* m-ZrO2 (space group P21/c) with substitutional Al at 12.5% and Ti at 6.25% of cation sites plus charge-compensating vacancies at 3.12% of O sites, stress-free, one quasi-random Zr26Al4Ti2O62 cell: DFT-PBEsol average clamped static dielectric constant 20.2, ε_min^S (static, smallest principal value) 17.1, intermediate principal value of the clamped static dielectric tensor 20.5, ε_max^S (static, largest principal value) 23.1
* tetragonal P42/nmc ZrO2 with In and Ta substituting 12.5% and 12.5% of the cations, respectively, stress-free, one quasi-random Zr24In4Ta4O64 cell: DFT-r2SCAN (remark: the same calculation in r2SCAN+rVV10 missed its lab check; the tetragonal cell is distorted, and is tetragonal only on average) average clamped static dielectric constant 57.6, ε_min^S (static, smallest principal value) 18.5, intermediate principal value of the clamped static dielectric tensor 55.0, ε_max^S (static, largest principal value) 99.2
* HfO2 with the monoclinic P21/c structure, Sc acceptors on 12.5% of the cation sublattice, O-site vacancies (3.12%) providing charge compensation, clamped to the polar phase's (111) plane at +2% biaxial strain, in its own lowest orientation, one quasi-random Hf28Sc4O62 cell: DFT-r2SCAN (remark: not checked against measurements) average clamped static dielectric constant 18.3, static permittivity normal to the film at fixed strain, with its long axis at about 55° to the film's normal, its twofold axis at about 55° to the film's normal and the normal within its obtuse angle 19.6, ε_∞ (mean) 4.60, ε_min^S (static, smallest principal value) 15.5, intermediate principal value of the clamped static dielectric tensor 19.7, ε_max^S (static, largest principal value) 19.7
* m-ZrO2 (space group P21/c) with substitutional Ta at 6.25% of cation sites and N at 3.12% of anion sites, stress-free, one quasi-random Zr30Ta2O62N2 cell: DFT-PBEsol average clamped static dielectric constant 21.2, ε_min^S (static, smallest principal value) 17.1, intermediate principal value of the clamped static dielectric tensor 22.6, ε_max^S (static, largest principal value) 23.9
* In- and Nb-codoped o-ZrO2 (Pca2₁), In at 12.5% and Nb at 12.5% of the cation sublattice, stress-free, one quasi-random Zr24In4Nb4O64 cell: DFT-r2SCAN average clamped static dielectric constant 27.6, ε_a at fixed strain (static, long axis) 22.4, constant-strain static dielectric constant, b-axis component 30.0, static relative permittivity ε_r along the polar c-axis at constant strain 30.3
* Ti-site-substituted SrTiO3 in the perovskite structure (1 Si per 8 f.u.), stress-free, space group R-3, pseudocubic axes a ≤ b ≤ c, single domain at 0 K and fixed strain: r²SCAN+rVV10 with PBEsol's Born charges and ε∞ (remark: this method missed its lab check; functionals disagree over twofold along one direction; omits the quantum motion that keeps real SrTiO3 non-polar) mean static relative permittivity 337, total (electronic + ionic) dielectric constant along a 337, b-axis static dielectric constant 337, ε_c(0) 337
* m-HfO2 (space group P21/c) with substitutional La at 12.5% and Ge at 6.25% of cation sites plus charge-compensating vacancies at 3.12% of O sites, stress-free, one quasi-random Hf26La4Ge2O62 cell: DFT-PBEsol average clamped static dielectric constant 20.5, ε_min^S (static, smallest principal value) 16.8, intermediate principal value of the clamped static dielectric tensor 21.4, ε_max^S (static, largest principal value) 23.5
* monoclinic P21/c ZrO2 co-doped with Mg (3.12%) and Ta (6.25%) on the cation sublattice, stress-free, one quasi-random Zr29Ta2MgO64 cell: DFT (LDA) average clamped static dielectric constant 19.8, ε_min^S (static, smallest principal value) 16.1, intermediate principal value of the clamped static dielectric tensor 20.7, ε_max^S (static, largest principal value) 22.6